Simulation summary

Task: estimate the r2SCAN result for HfNb2Pt (space group P4_2/mmc) (using the TiNb2Pt cell parameters).
Answer: density of electronic states g(E) within roughly 0.2 eV on either side of the Fermi level 0.598 states/eV per atom

Q: What does HISS give for TiMoCN (space group Pmm2)?
A: The density of electronic states g(E) within roughly 0.2 eV on either side of the Fermi level is 0.394 states/eV per atom and the Fermi-surface average of vF is 3.390 10⁵ m/s.

Task: estimate the HSE06 result for Hf3ScP4 (space group P3m1).
Answer: density of electronic states g(E) within roughly 0.2 eV on either side of the Fermi level 0.280 states/eV per atom

Task: estimate the r2SCAN+D3(BJ) result for ordered Zr0.5Ti0.5Te2 (space group C2/m) (+2.4% [100] uniaxial strain, lateral dimensions fixed).
Answer: density of electronic states g(E) within roughly 0.2 eV on either side of the Fermi level 0.306 states/eV per atom, total energy per atom referenced to zero strain 1.818 meV per atom and axial stress under uniaxial loading (tensile positive) 0.763 GPa

Task: estimate the r2SCAN-L result for CsCl-type RhAl.
Answer: density of electronic states g(E) within roughly 0.2 eV on either side of the Fermi level 0.302 states/eV per atom and Fermi-surface average of vF 5.323 10⁵ m/s

Q: What does LDA give for ordered CdS0.75Se0.25 (space group I4/mmm) (uniaxial [100] strain of -1%)?
A: The density of electronic states g(E) within roughly 0.2 eV on either side of the Fermi level is 0.205 states/eV per atom.

Task: estimate the HSE06 result for SrCa2Au (space group P4mm).
Answer: density of electronic states g(E) within roughly 0.2 eV on either side of the Fermi level 0.703 states/eV per atom and Fermi-surface average of vF 4.332 10⁵ m/s

Q: What does SG4 give for Ti2Rh (space group I4/mmm) (-3.6% biaxial strain in (001), no Poisson relaxation) (remark: doubtful: the average over energy may be far from the value at the Fermi level itself, and can even change the other way)?
A: The density of electronic states g(E) within roughly 0.2 eV on either side of the Fermi level is 0.400 states/eV per atom.

Task: estimate the r2SCAN result for ZnSbAs (space group P3m1).
Answer: density of electronic states g(E) within roughly 0.2 eV on either side of the Fermi level 0.365 states/eV per atom and Fermi-surface average of vF 9.327 10⁵ m/s

Q: What does TM give for Co2Si (space group Fm-3m)?
A: The density of electronic states g(E) within roughly 0.2 eV on either side of the Fermi level is 1.390 states/eV per atom, the Fermi-surface average of vF is 3.083 10⁵ m/s, the electron spin polarization in an energy window around EF is -28.12 % and the largest atomic spin magnetic moment is 0.170 Bohr magnetons.

Task: estimate the N12 result for VGeBi (space group I4mm).
Answer: density of electronic states g(E) within roughly 0.2 eV on either side of the Fermi level 0.861 states/eV per atom, Fermi-surface average of vF 3.595 10⁵ m/s, polycrystalline shear modulus in the Voigt-Reuss-Hill approximation 50.03 GPa, VRH-averaged elastic modulus E 126.6 GPa, C11 178.1 GPa and C12 94.39 GPa

Q: What does r2SCAN give for Pd3InC (space group Pm-3m)?
A: The density of electronic states g(E) within roughly 0.2 eV on either side of the Fermi level is 0.360 states/eV per atom.